First-principles data

BaCuScS₃ (Cmcm), elements: Ba and Sc by DFT-r2SCAN => energy cost of the most favourable interchange of one barium atom and one scandium atom 3.72 eV